Al2GeO4 (Ama2) by DFT (r2SCAN) -> ΔHf -2.62 eV per atom